We ran r2SCAN ΔSCF on HSE06 geometries on an O atom (bonded to 1 Si at 1.62 Å and 2 Sn at 2.10 to 2.19 Å; at the interface) in a stack of amorphous SiO2 on rutile SnO2(101) (remark: atoms' shifts narrowly missed their lab check; one small model of the interface) and found that its core-level O 1s binding-energy shift (relative to the mean line inside the rutile SnO2) is 0.76 eV. We ran LAK ΔSCF on r2SCAN geometries on an O atom (neighbours Zn at 1.87 Å (which has 4 O), In at 2.04 Å (5 O), In at 2.10 Å (4 O); 2.84 Å from the defect) at interstitial H (charge -1; as H on metal; nearest metals In at 1.7 Å, Ga at 2.8 Å, Ga at 3.5 Å and Zn at 3.7 Å) in amorphous InGaZnO4 of low density (4.75 g/cm³) (remark: not checked against measurements; a learned potential made the glass; usually not the lowest form at this charge; without the cell's charged background, about 0.2 eV higher per unit of positive charge) and found that its O 1s core-level binding energy shift relative to the O average in the defect-free film is -1.01 eV.